Calculated properties

amorphous HfO2 with 6.7 OH/nm², reaction [C6H6N]* + HfCp(OMe)3 → OMe* + [C6H6N]Hf(C5H5)(OMe)2 (HfCp(OMe)3 = (cyclopentadienyl)trimethoxohafnium) at a full inhibitor layer of aniline (bound by aniline + OH* → C6H6N* + H2O; 4.2 per nm²), 10 Pa gas pressure, 1.19 nm² cell by transition-state theory on rev-vdW-DF2//r2SCAN+rVV10 (remark: not checked against measurements; one patch of a glass that a learned potential made; with estimated vibrations) -> activation energy for reaction out of the adsorbed state from the Arrhenius equation at 250 °C 1.79 eV, log10 of the forward rate constant from the adsorbed state (s⁻¹) at 250 °C -9.7, log10 of the rate constant of the reverse reaction in s⁻¹ at 250 °C -5.7, lg of the reactive collision probability at the surface at 250 °C -23.5